First-principles data

According to rev-vdW-DF2, HCOOH* → HCOO* + H* on Ru(0001) precovered with 5.9 CH$_{3}$/nm² (supercell area of 1.02 nm²) has a r(O···H) of the scissile bond in the transition structure of 1.32 Å, an abs(ν$_{imag}$) at the TS, rigid slab of 1055 cm^-1, a net adsorbate charge at the transition state from Bader analysis of -0.41 e and a change in forward activation energy on including zero-point energy of -0.16 eV. At the rev-vdW-DF2 level, CH$_{3}$OH* + F* → CH$_{3}$O* + HF* on Rh(111) (9.9 F/nm² precoverage) (supercell area of 1.01 nm²) shows a r(O···H) of the scissile bond in the transition structure of 1.92 Å, a transition-state H–F distance for the bond being formed of 0.97 Å, an abs(ν$_{imag}$) at the TS, rigid slab of 609 cm^-1, a net adsorbate charge at the transition state from Bader analysis of -0.14 e and a change in forward activation energy on including zero-point energy of -0.09 eV. At the rev-vdW-DF2 level, the reaction CH2OH* → HCHO* + H* on Si-terminated HfSi(210) (axes b < c < a) shows a r(O···H) of the scissile bond in the transition structure of 1.33 Å, an abs(ν$_{imag}$) at the TS, rigid slab of 1208 cm^-1, a net adsorbate charge at the transition state from Bader analysis of -0.86 e and a change in forward activation energy on including zero-point energy of -0.20 eV. At the rev-vdW-DF2 level, the surface reaction CH$_{3}$C(CH)OH_ads → CH$_{3}$C(CH)O_ads + H_ads on single-crystal Ir(100) shows a r(O···H) of the scissile bond in the transition structure of 1.35 Å, an abs(ν$_{imag}$) at the TS, rigid slab of 1120 cm^-1, a net adsorbate charge at the transition state from Bader analysis of -0.28 e and a change in forward activation energy on including zero-point energy of -0.18 eV. According to rev-vdW-DF2, HCOOH* → HCOO* + H* on Mo(110) precovered with 1.7 (CH$_{3}$)$_{3}$CN/nm² (supercell area of 1.75 nm²) (remark: further bonds break past the saddle) has a r(O···H) of the scissile bond in the transition structure of 1.25 Å, an abs(ν$_{imag}$) at the TS, rigid slab of 1351 cm^-1, a net adsorbate charge at the transition state from Bader analysis of -1.27 e and a change in forward activation energy on including zero-point energy of -0.19 eV.